Calculated properties

[r2SCAN+SOC] NiPt3 [No. 221], keeping the TaPt3 lattice: net magnetic moment = 0.47 μB/atom
[HSE06] SrCaPt3Zn [No. 160]: volume = 19.3 Å³/atom
[GAM] Pt3Ge2 [No. 164]: formation energy = -0.30 eV/atom
[HSE06] InAl5P3Sb3 [No. 156]: calculated band gap = 0.30 eV
[DD-PBE0] GaAl4P5 [No. 82], (110) plane strained biaxially by +1%, remaining dimensions unchanged: calculated band gap = 2.27 eV
[PBEsol] LiTaOsGe [F-43m], on the lattice of LiTaOsSi: lowest optical phonon at the zone centre (negative if imaginary) = 186.3 cm⁻¹, mean electronic relative permittivity = 21.20, long-wavelength refractive index (mean over directions) = 4.604, birefringence (extraordinary less ordinary index) = 0.000
[HSE06] AlB2N3 [I-4m2], +0.75% biaxial strain in the (110) plane: calculated smallest direct gap = 5.021 eV
[r2SCAN] Cs2CaH2F2 [No. 139]: lattice constant a = 4.535 Å, lattice constant c = 15.39 Å, density = 3.629 g/cm³, mean distance to the nearest neighbour = 2.533 Å, shortest distance from Ca to its first shell of neighbours = 2.268 Å, longest distance from Ca to its first shell of neighbours = 2.302 Å